DFT results

1. In3GaP2Sb2 [R3m, No. 160], neutral v_In defect (next to 4 P), 32 atoms/cell: r2SCAN density of states within about 0.4 eV of the Fermi level 0.260 states/eV per atom